harmonic transition-state theory on RPBE//rev-vdW-DF2 run on reaction Mo(acac)3* + O* → Mo(CH3C(O)CC(CH3)O)(acac)2* + OH* on Mo(110) precovered with 6.8 O per nm², 1.75 nm² cell, acac: acetylacetonate (remark: close to its periodic image, so may depend on the cell's size; may be too fast, as any rise to the separated fragments isn't counted) finished: base-10 logarithm of the per-site forward rate constant in s⁻¹ at 200 °C and unit coverages = -5.0, base-10 logarithm of the per-site forward rate constant in s⁻¹ at 300 °C and unit coverages = -1.6, base-10 logarithm of the per-site forward rate constant in s⁻¹ at 400 °C and unit coverages = 0.8
HSE06 run on monoclinic hafnium(IV) oxide (space group P2₁/c, no. 14), scandium–copper defect pair (Sc_Hf–Cuᵢ), net spin 1 μB at charge -1 and 0 μB at charge -2 (remark: one charge is never the lowest (negative U); such barriers missed their lab check, and real ones can be far lower) finished: classical barrier for electron capture at charge state -1 (configuration-coordinate diagram) = 0.00 eV, ΔE_b for e⁻ capture (Marcus), initial charge state -1 = 0.00 eV
r2SCAN + transition-state theory with a kT/h prefactor run on an O vacancy near the interface of amorphous SiO2 on β-Ga2O3(-201), 1.0 Å into the β-Ga2O3 from interface 1, total charge +2, reaction: H in the O vacancy + H on a nearby anion → the vacancy + H2 (remark: one path at one site in one model; not checked against measurements) finished: log10 of the forward rate constant (s⁻¹) from the ZPE-corrected barrier at 125 °C = -14.8, log10 of the forward rate constant (s⁻¹) from the ZPE-corrected barrier at 400 °C = -3.2
PBEsol run on wolfram (space group Im3̄m, no. 229), palladium–vacancy pair moving on the tungsten sublattice, path: the lowest for long-range travel (remark: this method missed its lab check) finished: lowest principal value of the migration dipole tensor, P_saddle − ⟨P_ground⟩ with the ground state averaged over its orientations (positive when it dilates the lattice) = -4.4 eV, second-largest eigenvalue of the migration dipole tensor P_sad − ⟨P_gs⟩, ground state averaged over its orientations, positive sign for dilation = 3.4 eV, ΔP_max, largest principal elastic dipole of the transition state after subtracting the orientation-averaged ground-state dipole (positive for dilatation of the crystal) = 5.9 eV
HSE06 on r2SCAN geometries run on non-crystalline In–Ga–Zn oxide with [In]:[Ga]:[Zn] = 1:3:2, O atom (bonded to 2 In and 2 Ga; 3.35 Å from the defect) at an O vacancy (charge +2; the missing O was bonded to 2 Ga and 1 Zn; nearest metals Ga at 1.9 Å, Zn at 2.1 Å, Ga at 2.6 Å, Ga at 3.2 Å and Zn at 3.3 Å) (remark: such values missed their lab check; a learned potential made the glass) finished: electric quadrupole coupling constant C_Q of the O-17 nucleus = 3.60 MHz
HSE06 run on sapphire (aluminum(III) oxide), gallium–oxygen defect pair (Ga_Al–Oᵢ), in its lowest form at each charge (remark: the supercell may bias an open shell's anisotropy; not checked against measurements) finished: formation energy relative to the unstrained crystal at -1.5% hydrostatic volume strain, charge +1, Fermi energy at the valence band edge = 307 meV, formation energy relative to the unstrained crystal at +1.5% hydrostatic volume strain, charge +1, Fermi energy at the valence band edge = -299 meV, E_form(ε_biax = -2%) − E_form(ε_biax = 0), (001) plane, q = +1, E_F = E_V = 753 meV, E_form(ε_biax = +2%) − E_form(ε_biax = 0), (001) plane, q = +1, E_F = E_V = -505 meV, change in defect formation energy at -1% strain under uniaxial stress along [100] for charge state +1, most favorable orientation, Fermi level at the VBM = 101 meV, change in defect formation energy at +1% strain under uniaxial stress along [100] for charge state +1, most favorable orientation, Fermi level at the VBM = -137 meV
HSE06 run on t-phase Hf₀.₅Zr₀.₅O₂ (space group P42/nmc) with 6.25 cation% Mg and 6.25 cation% W, stress-free, one quasi-random Hf14Zr14Mg2W2O64 cell (remark: not checked against measurements; the tetragonal cell is distorted, and is tetragonal only on average) finished: average high-frequency dielectric constant ε_∞ = 4.52
PBEsol run on clean 2×1-reconstructed Si(001) surface, band of the Sn-H stretch of SnH bonded to three Si (one mode per cell) at the reacting site after the step GeH4(g) → GeH3* + H* (at the two atoms of one dimer (bare Si and bare Sn)), 2.4 nm² cell (remark: not checked against measurements; the product may have lower forms) finished: integrated IR absorption intensity per cell, polarised along the surface normal = 28 km/mol
rev-vdW-DF2 run on H at a subsurface interstitial site of Sc-terminated ScSi(010), axes c < a < b, the most weakly bound atom of an adsorbed layer of 10.3 H atoms/nm² (6 per cell), with the others left on the surface, most stable site 2.15 to 4.3 Å deep (remark: this method missed its lab check on pure metals) finished: energy relative to the adsorbed state H* = -0.10 eV
r2SCAN run on Y-substituted Pbca HfO₂ (antipolar orthorhombic), Y/(all cations) = 12.5%, compensating O vacancy site fraction = 3.12%, clamped to the polar phase's (001) plane at -2% biaxial strain, in its own lowest orientation, one quasi-random Hf28Y4O62 cell (remark: not checked against measurements) finished: computed E_gap (counting any defect levels) = 4.47 eV
HSE06 run on CuAu-I ordered InGaAs2 (space group P-4m2), Sb on Ga's site, an ordered alloy, in its lowest form at each charge (remark: not checked against measurements) finished: trap level E_t − E_v (2+/1+) = 0.52 eV, pressure coefficient of ε(+2/+1) − E_V = 10 meV/GPa, pressure derivative of the (+2/+1) level depth below the conduction-band minimum = 94 meV/GPa
r2SCAN+rVV10 run on amorphous-phase GeO₂, one H2O molecule, at one cell's lowest site, centred 2.5 Å from the nearest atom of the undisturbed glass, closest contact H to O 2.04 Å (remark: not checked against measurements; a learned potential made the glass) finished: incorporation energy relative to the isolated gas species (negative if bound) = -1.37 eV, change in zero-point energy on dissolution = 0.12 eV
optB86b-vdW on r2SCAN geometries run on iridium(IV) oxide (space group P4₂/mnm, no. 136), Re dissolved, rich limits set by the pure elements or spontaneous vacancies, ignoring other compounds (remark: not checked against measurements) finished: equilibrium activation energy for diffusion by the interstitial mechanism, relative to its most stable site (Ir-rich limit) = 6.70 eV, equilibrium activation energy for diffusion by the interstitial mechanism, relative to its most stable site (O-rich limit) = 9.53 eV
HSE06 run on zinc-blende Si₀.₅Ge₀.₅ (space group F4̄3m, no. 216), gallium–vacancy defect pair (Ga_Si–v_Si), an ordered alloy, charge 0, spin 1/2, about C1 symmetry, nucleus: Ge with 3 Si at 2.42 to 2.51 Å, 3.71 Å from the atom with the most spin (remark: rough, as it's sensitive to the k-mesh; the isotropic part lacks core polarization) finished: ⁷³Ge principal hyperfine coupling constant of smallest magnitude = -21.8 MHz, intermediate-magnitude principal value of the ⁷³Ge hyperfine tensor = -22.6 MHz, principal ⁷³Ge HFCC of greatest magnitude = -27.5 MHz
DD-RSH-CAM run on ordered Mg₀.₅Zn₀.₅Se (space group P4̄m2, no. 115), substitutional barium on the magnesium site, an ordered alloy (remark: this charge state isn't settled) finished: minimum Ba–Se interatomic distance in charge state +1 = 2.94 Å, off-center distance of the Ba dopant, charge state +1 = 0.82 Å, minimum Ba–Se interatomic distance in charge state 0 = 2.98 Å, off-center distance of the Ba dopant, charge state 0 = 0.03 Å
rev-vdW-DF2 run on (benzene)(1,3-cyclohexadiene)ruthenium adsorbed on bare Ru(0001), coverage 0.99 per nm², intact (remark: the same calculation in r2SCAN+rVV10 missed its lab check; partly dissociated, with a bond stretched by over 18%) finished: adsorption energy, defined as E(adsorbate/surface) − E(surface) − E(free adsorbate) = -3.43 eV
HSE06 ΔSCF on r2SCAN+rVV10 geometries run on clean anatase TiO₂(101) surface, O atom (bonded to C, and to Ti of the surface) of intact adsorbed acetic acid, coverage 0.86 per nm² finished: binding energy E_b of the oxygen 1s level with respect to the vacuum level of the surface without adsorbates (calibrated to one measured line) = 537.97 eV, XPS chemical shift of O 1s from the substrate component = 2.32 eV
ωB97M-V//ωB97X-D3(BJ) run on ligand-exchange pathway from IrHF₅ + AlH₃ to IrH₂F₄ + AlH₂F in the gas phase (remark: not checked against measurements; strong spin-orbit coupling is left out) finished: enthalpy of TS 1 of 2 at 298 K relative to the separated reactants, quartet surface = -296.9 kJ/mol
r2SCAN run on a P vacancy near the interface of Al2O3 on In-terminated InP(001), 1.9 Å into the InP from interface 2, the lower cation-terminated (001) face of InP against Al2O3, at a site bonded to 4 In, Fermi level at the VBM of InP, against black P (remark: one site in one model; includes a wider rearrangement of the stack; not checked against measurements) finished: E^f (q = 0) = 1.77 eV
DD-RSH-CAM run on ZrSiO4 (space group I41/amd), Ag on Si's site (remark: the carriers may be the host's own; a charge may not be stable; a further charge may be stable) finished: maximum stable charge state, q_max = 3 e
RPBE//r2SCAN+rVV10 run on unpassivated Ge(111)-2×2 surface with germanium adatoms, reaction Si3H8(g) → Si3H7* + H* (dissociative adsorption; Si3H7 goes to the Ge rest atom and H to the Ge adatom) at an adatom and the nearest rest atom (bare Ge and bare Ge), 1.66 nm² cell (remark: r2SCAN+rVV10 missed its lab check on barriers) finished: activation barrier relative to the adsorbed state = 0.97 eV, energy of the transition state above the separated reactants = 1.24 eV, reverse activation energy = 1.32 eV, maximum uphill energy along the reaction pathway, from any state to any later one = 1.24 eV
LAK on r2SCAN geometries run on amorphous In-Zn oxide (In:Zn = 1:1), In atom (bonded to 5 O at 2.04 to 2.32 Å), defect-free, quenched sample 5 (remark: such values missed their lab check, which had only other elements; a learned potential made the glass) finished: ¹¹⁵In quadrupolar coupling constant C_Q = -270 MHz
r2SCAN+rVV10 run on unpassivated 4H-SiC(112̄0), etch step CH2F2(g) → CH2 (on 1 Si) + 2 F (each on 1 Si) (CH2F2 breaking its C-F bond), 1.07 nm² cell (remark: not checked against measurements; a lower path may exist; a spin crossing wasn't calculated; its electronic state is in doubt) finished: activation barrier relative to the adsorbed state = 0.44 eV, ΔE_TS (relative to the separated reactants) = -0.18 eV, reverse activation energy = 3.61 eV, effective activation energy E_a,eff (largest uphill climb from any state to a later one) = 0.44 eV
r2SCAN run on niobium diboride (space group P6/mmm, no. 191), silver diffusion via vacancies, on Nb's site, paired with a vacancy of Nb (remark: not checked against measurements; the ideal crystal is unstable in this method; an upper bound; activation energies built on it missed their lab check) finished: barrier to migration parallel to the (001) plane = 5.46 eV, upper-bound activation energy for migration in three dimensions = 7.98 eV, maximum saddle-point energy of the dopant-moving jumps, with the lowest dopant–vacancy pair as zero = 0.33 eV
r2SCAN+rVV10 run on α-cristobalite SiO2(101) with 4.9 single silanols per nm², band of the antisymmetric Si-O stretch of O bonded to two Si (one mode per cell) at the reacting site before the step O-SiMe3* + ZrCp(NMe2)3 → O-Zr(C5H5)(NMe2)2* + SiMe3(NMe2) (earlier: SiMe3(NMe2) binds at O-H and loses NMe2 as HNMe2), 1.6 nm² cell (remark: such values missed their lab check in r2SCAN+rVV10) finished: vibrational frequency in the harmonic approximation = 1084 cm^-1, harmonic vibrational frequency upon H-to-D isotopic substitution = 1084 cm^-1
PBEsol with a finer k-mesh on r2SCAN+rVV10 geometries run on ferroelectric o-phase (Pca21) HfO₂ (001) layer between two grounded Pd (111) contacts, 8 cation planes thick, fcc Pd strained to fit the film, abrupt single-domain model, polarization counted from cubic fluorite (remark: the same calculation in r2SCAN+rVV10 missed its lab check; the electrode is strained by up to 5.3%; an electrode reconstructed; includes any change in the interface's bonding) finished: electron barrier with polarization pointing away from the electrode minus that with it pointing toward the electrode = -0.70 eV
B3LYP-D4/C-PCM with no outer waters run on aqueous [Pd(C₂H₄NO₂)(OH)(H₂O)] complex, square planar, singlet, ligand bound by 1 amine N and 1 carboxyl O; ligand, in any protonation state: glycinate finished: d(O–H) of the most positively charged hydrogen = 0.973 Å, zero-point energy (ZPE) = 287.0 kJ/mol, co-ordination number of the palladium centre = 4
r2SCAN+rVV10 run on x = 1.5 composition of a-SiOₓ modeled by Si₄₄O₆₆, one NH3 molecule, at one cell's lowest site, centred 2.34 Å from the nearest atom of the undisturbed glass, closest contact N to Si 2.04 Å (remark: not checked against measurements; the glass is a bond-switching model) finished: incorporation energy relative to the isolated gas species (negative if bound) = -0.68 eV, change in zero-point energy on dissolution = 0.16 eV
LAK on r2SCAN geometries run on amorphous In-Ga mixed oxide with a molar In-to-Ga ratio of 1:1, O atom (bonded to 3 In and 1 Ga; 3.07 Å from the defect) at an O vacancy (charge +2; the missing O was bonded to 1 In and 2 Ga; nearest metals Ga at 1.9 Å, Ga at 2.1 Å, In at 2.4 Å, In at 3.4 Å and In at 3.6 Å) (remark: such values missed their lab check; a learned potential made the glass; the sign means little, as η is near 1) finished: electric quadrupole coupling constant C_Q of the O-17 nucleus = -2.46 MHz
r2SCAN+rVV10 with HSE06 band edges run on α-germanium(II) telluride (space group R3m, no. 160), aluminum interstitial, in the growth that favours it most, with chemical potentials relative to the elements of -1.22 eV for Al (remark: a lower state may be missing; the guest may have taken a host atom's site; not checked against measurements) finished: E_form at the VBM (q = -1) = 2.82 eV, ΔH_f (E_F = E_VBM + E_g/2) = 2.46 eV
PBEsol ΔSCF on r2SCAN+rVV10 geometries run on hydroxylated (0001) surface of wurtzite ZnO with 5.6 bridging OH groups per nm², Mo atom (bonded to 6 C) of intact adsorbed Mo(CO)6, coverage 0.92 per nm² (remark: its lab check passed, but had no case like this; the slab has an unscreened polarization field; the slab's own field lowers the top's lines by roughly 0.2 eV against the substrate's; its calibration, in a metal, may not carry over; a bond of the surface opens; less sure for a transition metal in a compound) finished: binding energy E_b of the molybdenum 3d5/2 level with respect to the vacuum level of the surface without adsorbates (calibrated to one measured line) = 230.99 eV
HSE06 on r2SCAN+rVV10 geometries run on 2H-MoTe₂ (space group P63/mmc) with W replacing 4.17% of the Mo atoms (5.4×10²⁰ cm⁻³), bulk layered crystal, periodic array of neutral dopants, at the undoped r2SCAN+rVV10 lattice, no spin-orbit coupling (remark: not checked against measurements) finished: number of itinerant carriers in the host bands per dopant = 0.00, computed host bandgap before doping = 1.180 eV, computed occupied–unoccupied gap of the doped cell on the sampled k-grid = 1.184 eV